DFT results

[r2SCAN meta-GGA] LaTi2Ir2 (I4/mmm), (103) surface, ending in Ti over Ir: outward shift δz of outer Ti atoms with respect to mid-slab = 0.01 Å
[r2SCAN+U] Nb9WO25 (10-1) (C2, No. 5), top layer a half-occupied layer of O, then NbO: outward shift δz of outer O atoms with respect to mid-slab = -0.21 Å
[r2SCAN+rVV10] CuC4N2H4Cl2 (100) (C2/m, No. 12), top layer 2 H, then Cl: outward shift δz of outer H atoms with respect to mid-slab = 0.07 Å
[r2SCAN meta-GGA] Cu3Au-type Pt3Sn (110), top layer a half-occupied layer of Pt, then PtSn: outward shift δz of outer Pt atoms with respect to mid-slab = -0.29 Å
[r2SCAN meta-GGA] Sr3MgRh3 (100) (Cmcm, No. 63), top layer Sr3MgRh3, then Sr3MgRh3: outward shift δz of outer Mg atoms with respect to mid-slab = -0.13 Å
[r2SCAN meta-GGA] Rb3NpO4(OH)2·H2O (P21/c), (011) surface, ending in RbO over half a plane of H and H: outward shift δz of outer O atoms with respect to mid-slab = -0.04 Å, outward shift δz of outer Rb atoms with respect to mid-slab = -0.12 Å
[r2SCAN+rVV10] Sc4SbTe3 (101) (I4/mmm, No. 139), top layer a half-occupied layer of ScTe, then ScTe and ScSb: outward shift δz of outer Sc atoms with respect to mid-slab = -0.40 Å, outward shift δz of outer Te atoms with respect to mid-slab = 0.17 Å
[r2SCAN meta-GGA] Ba4GaO (101) (P21/m, No. 11), top layer Ba, then Ba and Ga: outward shift δz of outer Ba atoms with respect to mid-slab = 0.10 Å